{"compound": "SrZnBiSb", "space_group": "I4/mmm", "system": "(100) surface, 6.7 Å film", "method": "HSE06 hybrid DFT", "WF [eV]": 4.2}